crystal & case & method & remark & NQCC C_Q for ¹⁷O [MHz] \\
\hline
amorphous InGaZnO4 (cooled at 3 K/ps) & O atom (bonded to 3 Ga; 2.80 Å from the defect) at an O vacancy (charge +2; the missing O was bonded to 1 In and 2 Ga; nearest metals Ga at 2.2 Å, In at 2.5 Å, Ga at 2.7 Å, Ga at 3.2 Å and In at 3.7 Å) & HSE06 on r2SCAN geometries & such values missed their lab check; a learned potential made the glass; includes a lasting rearrangement of the glass & 4.40 \\